Zn3STe2 (space group C222), -1.2% equibiaxial strain in (001)
functional: PBE
electron effective mass m*: 0.10 m_e

Ge3Si3N8 (space group R3), (0001) in-plane biaxial strain of -3.6%, no out-of-plane cell relaxation
functional: PBE+D3(BJ)
calculated electronic band gap: 3.58 eV

MoTiS2Se2 (space group P3m1)
functional: PBE+D3(BJ)
remark: doubtful
density of states within about 0.2 eV of the Fermi energy: 0.199 states/eV per atom

Sr3O2S (space group P-3m1)
functional: GW (G0W0 from LDA)
calculated electronic band gap: 4.11 eV

CdI2-type NiO2, +1.5% equibiaxial strain in (0001)
functional: PET-OMAD-S+D3(BJ) (machine-learned potential)
strain energy Es: 5.118 meV atom⁻¹
half-trace of the in-plane stress tensor (compression negative): 5.759 GPa

NaAg3S2 (space group Fd-3m)
functional: PW91
calculated Eg (direct): 1.164 eV

PbZnSTe (space group P4/mmm), at 0.5 GPa
functional: r2SCAN
lattice parameter along the a axis: 4.048 Å
c lattice constant: 6.211 Å
crystal density: 7.051 g cm⁻³
average nearest-neighbor distance: 2.863 Å
d_min(Te–first shell): 2.863 Å
longest Te–X distance (X = first-shell neighbor): 3.106 Å

PbRu3O8 (space group Cmmm), -1% equibiaxial strain in (001)
functional: LDA
calculated electronic band gap: 0.00 eV